First-principles data

formula & symmetry & case & method & result \\
\hline
aluminum molybdenum oxide Al$_{6}$MoO$_{12}$ & R-3 & strained +2.25% in shear between [11-20] and [1-100] & SCAN & calculated energy band gap 2.73 eV \\
hafnium zirconium carbide HfZr$_{3}$C$_{4}$ & Pm-3m & +1% uniaxial strain parallel to [111] & r2SCAN & average DOS within approximately ±0.2 eV of the Fermi level 0.106 states/eV per atom; elastic strain energy 1.624 meV per atom; uniaxial stress (tension positive) 4.162 GPa \\
R8 Si & R-3 & - & WC & ΔE vs. the cubic diamond phase 121.8 meV per atom \\
Ga-Al compound GaAl & R-3m & - & PBE & E$_{form}$ 0.04 eV/atom \\
Fe-Al compound Fe$_{2}$Al & Cmmm & - & PBE & average DOS within approximately ±0.4 eV of the Fermi level 0.750 states/eV per atom; maximum local spin moment 1.992 μ_B \\
Ca2PH & P-6m2 & at 6 GPa & HSE06@PBE & calculated lowest direct bandgap 2.669 eV \\
B$_{2}$NAs & P-4m2 & under biaxial strain of +1% in the (110) plane, other dimensions fixed & GFN1-xTB (tight binding) & elastic strain energy 3.074 meV per atom; average in-plane normal stress (+ tensile, − compressive) 5.029 GPa \\
antifluorite Li$_{2}$Te & Fm-3m & at 0.5 GPa & HSE06@PBE & calculated energy band gap 3.11 eV \\